Computed values

When Ga_{Al} in RuAl (ruthenium monoaluminide) in No. 221 (Δμi ≤ 0 and vacancy E_f ≥ 0 as the only bounds on the rich limits, no limits from other compounds) is calculated with DFT-r2SCAN (remark: not checked against measurements), the solution energy (Ru-rich, Ga from bulk Ga) is -0.70 eV and the solution energy (Al-rich, Ga from bulk Ga) is 0.72 eV. When Sn_{Ni} in NiSi2 (nickel disilicide) in No. 225 (Δμi ≤ 0 and vacancy E_f ≥ 0 as the only bounds on the rich limits, no limits from other compounds) is calculated with optB86b-vdW on r2SCAN geometries (remark: not checked against measurements), the solution energy (Ni-rich, Sn from bulk Sn) is 4.97 eV and the solution energy (Si-rich, Sn from bulk Sn) is 3.99 eV. When an excess Ti atom in non-crystalline AlN (charge state +4, EF at midgap, averaged over the lowest-energy site of each cell) is calculated with DD-PBE0 on r2SCAN geometries (remark: not checked against measurements; a learned potential made the glass), the solution energy (against a free Ti atom) is -3.53 eV. When Sn on Al's site in Mo3Al in Pm-3n (rich limits set by the pure elements or spontaneous vacancies, ignoring other compounds) is calculated with DFT-r2SCAN (remark: not checked against measurements), the solution energy (Mo-rich, Sn from bulk Sn) is 0.14 eV and the solution energy (Al-rich, Sn from bulk Sn) is 1.17 eV. When sulfur trapped by the carbon vacancy in TiC (titanium(IV) carbide) in No. 225 (C vacancy creation plus S insertion beside 6 Ti, chemical potentials set by S2 gas and pure carbon) is calculated with DFT-r2SCAN (remark: not checked against measurements), the solution energy (without zero-point energy) is -0.89 eV and the solution energy (with zero-point energy) is -0.84 eV. We ran PBEsol on r2SCAN geometries on In_{Al} in OsAl in No. 221 (Δμi ≤ 0 and vacancy E_f ≥ 0 as the only bounds on the rich limits, no limits from other compounds) (remark: not checked against measurements) and found that its solution energy (Os-rich, In from bulk In) is 1.76 eV and its solution energy (Al-rich, In from bulk In) is 2.47 eV. We ran r2SCAN+rVV10 on r2SCAN geometries on interstitial Mg in amorphous SiOCN containing 11% H (for q = 0, averaged over cells with only the lowest-energy site of each counted) (remark: not checked against measurements; the glass is a bond-switching model; the glass settled further in some cells) and found that its solution energy (against bulk Mg) is -0.38 eV and its solution energy (against a free Mg atom) is -2.19 eV. We ran DFT-r2SCAN on Sn on Si's site in NbSi2 in P6222 (remark: not checked against measurements) and found that its solution energy (against bulk Sn and bulk Si) is 1.45 eV.